DFT results

Compound  Case  Functional  Remark  Result
amorphous InGaZnO4 generated with a cooling rate of 270 K/ps  O atom (bonded to 1 In and 2 Ga; 2.39 Å from the defect) at an O vacancy holding one H (charge -1; as H on metal; the missing O was bonded to 1 In, 1 Ga and 1 Zn; nearest metals Zn at 1.6 Å, In at 2.0 Å, Ga at 2.5 Å, Zn at 3.1 Å and Zn at 3.5 Å)  LAK on r²SCAN geometries  such values missed their lab check; a learned potential made the glass; it may ionize in a larger cell; metals trap two of the electrons, and in HSE06 such forms are almost never as stable as charge +1; includes a lasting rearrangement of the glass  nuclear quadrupole coupling constant C_Q of ¹⁷O 5.71 MHz
amorphous 5:1:3 indium-gallium-zinc oxide  O atom (bonded to 3 In and 1 Zn; 2.56 Å from the defect) (the lower in coupling of 2 such) at interstitial H (charge -1; as H on metal; nearest metals In at 1.9 Å, In at 1.9 Å, In at 2.5 Å, In at 2.8 Å and Zn at 3.3 Å)  DFT (r2SCAN)  such values missed their lab check; a learned potential made the glass; usually not the lowest form at this charge  nuclear quadrupole coupling constant C_Q of ¹⁷O 1.28 MHz; asymmetry parameter η of the electric field gradient tensor 0.56